SevenNet-0 (machine-learned potential) gives a neutral Cu vacancy in Ca5Cu2Cd (I4/mcm) (32-atom cell, from the pure elements) a formation energy of 0.43 eV.